First-principles data

| Compound | Space group | Case | Functional | Remark | Result |
|---|---|---|---|---|---|
| ZnTa$_2$O$_6$ | Pbcn, #60 | Ta monovacancy, on the 4c site with fractional coordinates (0, 0.78, 0.25) | DFT-HSE06 | - | E(3+/2+) - E$_{VBM}$ 1.18 eV; E$_{CBM}$ - E(3+/2+) 3.47 eV; E(0/5-) - E$_{VBM}$ 1.72 eV; E$_{CBM}$ - E(0/5-) 2.93 eV |
| In3AlSb4 | P-43m | Sb on In's site | r2SCAN+rVV10 with HSE06 band edges | further charges may be stable | zero-phonon line energy E$_{ZPL}$ for capture of an electron by the defect with charge +2 0.54 eV; Franck-Condon shift d$_{FC}$ for capture of an electron by a center of charge +2 0.11 eV; mean energy of the phonons coupled to electron capture by a center of charge +2 19 meV; lower-bound Huang-Rhys factor for capture of an electron by the defect with charge +2 5.5; classical NMP barrier (e⁻ capture, initial charge state +2) 0.44 eV; emission peak energy for radiative electron capture in charge state +2 0.44 eV |